According to PBEsol, W3CsO9 [P6/mmm] (remark: doubtful: it includes the strain energy of another functional's geometry) has an E_form of -2.3 eV/atom.

At the PBE level, VTiHf2O8 [P2/m] shows an E_form of -3.1 eV/atom.

According to rVV10, TiIrSe4 [P2/m] has an E_form of -0.6 eV/atom.

At the r2SCAN level, a 2D sheet of ScSbSeTe2 shows an E_form of -0.8 eV/atom.

According to RPBE, ordered Sc0.5Ga0.5N [R-3m] (remark: doubtful: it includes the strain energy of another functional's geometry) has an E_form of -1.0 eV/atom.

At the PBE+D3(BJ) level, ordered SnS1.25Se0.75 [P3m1] shows an E_form of -0.2 eV/atom.

At the LDA level, MoWCSi [Pmm2] shows an E_form of 0.0 eV/atom.

According to PBEsol, In2O2Te [I4/mmm] has an E_form of -1.0 eV/atom.

At the PET-OMat-S (machine-learned potential) level, SnFe6Ge2Si3 [P3m1] shows an E_form of -0.2 eV/atom.

At the MACE-MPA-0 (machine-learned potential) level, Mn3CdTe4 [P-3m1] shows an E_form of -0.2 eV/atom.

According to PBEsol, Fe2BiMnO6 [R3] (remark: not the ground state) has an E_form of -1.3 eV/atom.

According to LDA, Sn4C9Si3 [P3m1] (remark: doubtful: it includes the strain energy of another functional's geometry) has an E_form of 1.0 eV/atom.

At the PBEsol level, Zn5MgSe6 [Pmm2] shows an E_form of -0.7 eV/atom.

At the MACE-MPA-0 (machine-learned potential) level, Al2YBN4 [P3m1] shows an E_form of -0.9 eV/atom.

At the PET-OMat-S (machine-learned potential) level, Pd3CoB4 [Pm] shows an E_form of -0.1 eV/atom.

At the LDA level, ordered MoS1.5Te0.5 [P3m1] (remark: doubtful: it includes the strain energy of another functional's geometry) shows an E_form of -0.9 eV/atom.